First-principles data

formula & theory & remark & result & experiment \\
\hline
argon(100) (Fm-3m) on top of copper indium sulfide (101) (I-42d) & r2SCAN+rVV10 & - & interface separation energy 0.116 J/m²; shortest film–substrate distance 3.36 Å; interfacial dipole shift -0.276 eV & - \\
δ-MoN-structured molybdenum mononitride (10−11)–gold(111) interface & r2SCAN+rVV10 & - & work of interfacial separation per unit area 2.39 J/m²; work of adhesion Wad (at most 2γ_metal) 2.39 J/m²; contact angle (CA) 17.5 °; interlayer distance at the interface 2.19 Å & - \\
In0.9375Ga0.0625As/In0.8125Al0.1875As interface on a (001) In0.75Al0.25As substrate & HSE06+SOC & - & CBO (In0.8125Al0.1875As − In0.9375Ga0.0625As) 0.252 eV; VBO (In0.9375Ga0.0625As − In0.8125Al0.1875As) 0.139 eV; theoretical bandgap of In0.9375Ga0.0625As 0.333 eV; theoretical bandgap of In0.8125Al0.1875As 0.723 eV & - \\
P-3m1 MgBr2(0001) on P42/mnm SnO2(101), fit 4 & r2SCAN+rVV10 & - & interface separation energy 0.239 J/m²; shortest film–substrate distance 3.05 Å; interfacial dipole shift -0.292 eV & - \\
sodium bromide (100) (Fm-3m) on top of arsenic triselenide (010) (P2_1/c) & r2SCAN+rVV10 & - & interface separation energy 0.252 J/m²; shortest film–substrate distance 3.12 Å; interfacial dipole shift -0.0918 eV & - \\
α-BiNbO4 & r2SCAN & - & crystal density 7.24 g cm⁻³; decomposition energy ΔEd (compound minus competing phases) -38 meV per atom; cohesive energy (E_coh) 5.65 eV/atom & BiNbO4 (phase not stated): density = 7.297 g/cm³ (from XRD lattice parameters) \\
1L-HfS2 supported on niobium carbide (100) & r2SCAN+rVV10 with HSE06 band edges & this method failed a lab check: a barrier's change between two contacts, against spectra & Schottky barrier to the conduction band 0.261 eV; Schottky barrier to the valence band 1.79 eV & - \\
bilayer with cadmium chloride on top of arsenene & r2SCAN+rVV10 & - & binding energy Eb 9.79 meV Å⁻²; van der Waals gap 3.53 Å; dipole-induced potential step at the interface -0.0678 eV & - \\
Al0.625Ga0.375As0.875P0.125/Ge0.9375Sn0.0625 on Ge(110) & HSE06+SOC & - & VBO (Al0.625Ga0.375As0.875P0.125 − Ge0.9375Sn0.0625) -1.21 eV; theoretical bandgap of Al0.625Ga0.375As0.875P0.125 1.97 eV; theoretical bandgap of Ge0.9375Sn0.0625 0.482 eV & - \\
a-Al2O3 with a CdW metal gate & r2SCAN & a learned potential made the glass & electrode work function (WF) after interface cleavage 3.88 eV; work of adhesion Wad for rigid separation 0.662 J/m² & - \\
ditantalum silicide (101) (I4/mcm) on top of aluminum(100) (Fm-3m), coincidence cell 4 & r2SCAN+rVV10 & - & interface separation energy 3.36 J/m²; shortest film–substrate distance 2.44 Å; work function of Ta2Si minus that of Al -0.261 eV & - \\
molybdenum digermanide (100) (Pnma) on boron phosphate (100) (I-4) & r2SCAN+rVV10 with HSE06 band edges & this method failed a lab check: a barrier's change between two metals on one substrate & Schottky barrier to the conduction band 2.69 eV; Schottky barrier to the valence band 6.95 eV & - \\